DFT results

When ordered W$_{0.75}$Mo$_{0.25}$O$_3$ (P4, tetragonal) is calculated with DFT (PBEsol), the lattice constant a is 5.217 Å and the lattice constant c is 7.935 Å. We ran DFT (PBEsol) on the indium gallium aluminum antimonide InGaAlSb$_3$ (Imm2, orthorhombic) and found that its lattice constant a is 4.434 Å, its lattice constant b is 4.442 Å, its lattice constant c is 18.70 Å, its density is 5.202 g/cm³, its mean distance to the nearest neighbour is 2.690 Å and its shortest distance between two atoms is 2.664 Å.